amorphous InGaZnO4, O atom (bonded to 1 In, 1 Ga and 1 Zn; 2.99 Å from the defect) at interstitial H (charge -1; as a hydroxyl; nearest metals Zn at 2.2 Å, Zn at 2.4 Å, In at 2.8 Å, Ga at 2.9 Å and Zn at 3.1 Å)
functional: r2SCAN
remark: not checked against measurements; a learned potential made the glass; metals trap two of the electrons, and in HSE06 such forms are almost never as stable as charge +1; includes a lasting rearrangement of the glass; without the cell's charged background, about 0.2 eV higher per unit of positive charge; with the core hole its sign may differ
initial-state ΔBE(O 1s) vs. the O mean in the defect-free film: -0.28 eV
O 1s binding energy shift in the initial-state approximation, relative to the same atom without the defect: -0.12 eV